According to PBEsol on HSE06 geometries, the Cr(Mg) defect in magnesia (charge +2, spin 1, about C2h symmetry, nucleus: Mg with 6 O at 2.06 to 2.14 Å, 3.01 Å from the atom with the most spin, mean of 8 alike) has a ²⁵Mg NQCC of -1.64 MHz and an atomic spin population (Voronoi partitioning) of 0.003 electrons.